GeF₂ in C2/c, #15
functional: DFT-HSE06
calculated minimum direct band gap: 5.04 eV
calculated band gap including spin-orbit coupling: 5.00 eV

AgTaO₂F₂ in P2₁/m, #11
functional: DFT-HSE06
calculated minimum direct band gap: 4.52 eV
calculated band gap including spin-orbit coupling: 4.27 eV
calculated lowest direct energy gap with spin–orbit effects: 4.43 eV

C12H18Co3N4O18 in P-1
functional: DFT-HSE06
calculated minimum direct band gap: 3.09 eV

PbScInBr6 in P312
functional: DFT-HSE06
calculated minimum direct band gap: 3.37 eV
calculated band gap including spin-orbit coupling: 3.03 eV
calculated lowest direct energy gap with spin–orbit effects: 3.15 eV

Tl₂(IO₃)₃ in P1̄, #2
functional: DFT-HSE06
calculated minimum direct band gap: 3.07 eV
calculated band gap including spin-orbit coupling: 2.95 eV
calculated lowest direct energy gap with spin–orbit effects: 3.06 eV

TlPdH₂F₈ in P1̄, #2
functional: DFT-HSE06
calculated minimum direct band gap: 2.68 eV

2-MnP4 in P-1
functional: DFT-HSE06
calculated minimum direct band gap: 1.52 eV
calculated band gap including spin-orbit coupling: 1.52 eV
experiment: MnP4 (monoclinic 8-layer (8L), C2/c): band gap 0.28 eV (single crystal, thermal gap, twice the resistivity activation energy, resistivity vs temperature)

Li₃Fe₃CrO₈ in C2/m, #12
functional: DFT-HSE06
calculated minimum direct band gap: 2.16 eV

AlPS4 in P222
functional: DFT-HSE06
calculated minimum direct band gap: 3.87 eV
calculated band gap including spin-orbit coupling: 3.67 eV

RbNbOCl₄ in C2, #5
functional: r2SCAN+rVV10
calculated minimum direct band gap: 2.90 eV

C14H12Cl6Si2 in P-1
functional: DFT-HSE06
calculated minimum direct band gap: 5.15 eV
calculated band gap including spin-orbit coupling: 5.14 eV

BaY2ZnO5 in Pnma
functional: DFT-HSE06
calculated minimum direct band gap: 4.71 eV
calculated band gap including spin-orbit coupling: 4.71 eV

Ba2InTaO6 in Fm-3m
functional: DFT-HSE06
calculated minimum direct band gap: 5.93 eV
calculated band gap including spin-orbit coupling: 5.84 eV
calculated lowest direct energy gap with spin–orbit effects: 5.84 eV

Y(CN₂)F in Cmcm, #63
functional: DFT-HSE06
calculated minimum direct band gap: 4.08 eV
calculated band gap including spin-orbit coupling: 4.08 eV

C₁₆H₁₃ClO₃ in P1̄, #2
functional: DFT-HSE06
calculated minimum direct band gap: 3.40 eV
calculated band gap including spin-orbit coupling: 3.30 eV

C₁₃H₁₄OS in P1̄, #2
functional: r2SCAN+rVV10
calculated minimum direct band gap: 2.32 eV